| Crystal | Space group | Functional | Result |
|---|---|---|---|
| AsPoBr | P3m1 | r2SCAN+rVV10 | As–Po nearest-neighbor distance 2.84 Å; As–Br nearest-neighbor distance 3.00 Å |
| orthorhombic La6PtAg5 | Cmmm | r²SCAN | La–Pt nearest-neighbor distance 3.15 Å; La–Ag nearest-neighbor distance 3.19 Å |
| LTT Pr2NiO4 | - | r2SCAN+U | Ni–O nearest-neighbor distance 1.95 Å; Pr–O nearest-neighbor distance 2.33 Å |
| monoclinic K2DyBiS4 | P2/m | r2SCAN+rVV10 | Dy–S nearest-neighbor distance 2.76 Å; Bi–S nearest-neighbor distance 2.83 Å; K–S nearest-neighbor distance 3.14 Å |
| monoclinic RbNaTl2Cl4 | P2/m | r2SCAN+rVV10 | Na–Cl nearest-neighbor distance 2.92 Å; Tl–Cl nearest-neighbor distance 3.12 Å; Rb–Cl nearest-neighbor distance 3.14 Å |
| tetragonal WMn2Pt9 | P4/mmm | r²SCAN | Mn–Pt nearest-neighbor distance 2.73 Å; shortest Pt–Pt distance 2.74 Å; W–Pt nearest-neighbor distance 2.74 Å |
| Fe2CoNi8 | C2/m | r²SCAN | Co–Ni nearest-neighbor distance 2.44 Å; Fe–Ni nearest-neighbor distance 2.45 Å; shortest Ni–Ni distance 2.46 Å |
| orthorhombic Ce2Ru2Al | Cmce | r²SCAN | Ru–Al nearest-neighbor distance 2.56 Å; Ce–Ru nearest-neighbor distance 2.62 Å |